Task: estimate the MACE-MPA-0 (machine-learned potential) result for Al3NO7 (R3m) (remark: without LO-TO splitting).
Answer: maximum zone-center phonon frequency (no LO-TO splitting) 1356 cm-1

Q: What does PET-OMat-S (machine-learned potential) give for CoPt5Si3 (I-4m2) (remark: without LO-TO splitting)?
A: The maximum zone-center phonon frequency (no LO-TO splitting) is 393 cm-1.

Q: What does PET-OMat-S (machine-learned potential) give for Sc4RhCo2Mg (R-3m) (remark: without LO-TO splitting)?
A: The maximum zone-center phonon frequency (no LO-TO splitting) is 313 cm-1.

Task: estimate the MACE-MPA-0 (machine-learned potential) result for Pb7Bi3O2 (I4/mmm) (remark: without LO-TO splitting).
Answer: maximum zone-center phonon frequency (no LO-TO splitting) 206 cm-1

Task: estimate the MACE-MPA-0+D3(BJ) (machine-learned potential) result for MgGeO2 (I4mm) (remark: without LO-TO splitting).
Answer: maximum zone-center phonon frequency (no LO-TO splitting) 578 cm-1

Q: What does PET-OMat-S (machine-learned potential) give for Na2PdS2 (Cmc2_1) (remark: without LO-TO splitting)?
A: The maximum zone-center phonon frequency (no LO-TO splitting) is 319 cm-1.

Task: estimate the PET-OMat-S (machine-learned potential) result for YNi4Cd (F-43m) (remark: without LO-TO splitting).
Answer: maximum zone-center phonon frequency (no LO-TO splitting) 292 cm-1

Task: estimate the r2SCAN meta-GGA result for Pd5Ni (P-62m) (remark: doubtful: the run may have ended in a false, metastable or unconverged electronic or spin state; without LO-TO splitting).
Answer: maximum zone-center phonon frequency (no LO-TO splitting) 222 cm-1

Task: estimate the DFT (PBEsol) result for CrIr2Sn (Fm-3m) (remark: without LO-TO splitting).
Answer: maximum zone-center phonon frequency (no LO-TO splitting) 213 cm-1

Task: estimate the HSE06 hybrid DFT result for HfMo3N2 (P4mm) (remark: without LO-TO splitting).
Answer: maximum zone-center phonon frequency (no LO-TO splitting) 629 cm-1

Task: estimate the HSE06 hybrid DFT result for FePt3Cu2 (P4/mmm) (remark: without LO-TO splitting).
Answer: maximum zone-center phonon frequency (no LO-TO splitting) 229 cm-1

Q: What does MACE-MPA-0 (machine-learned potential) give for VRhCoPt (Pmmm) (remark: without LO-TO splitting)?
A: The maximum zone-center phonon frequency (no LO-TO splitting) is 226 cm-1.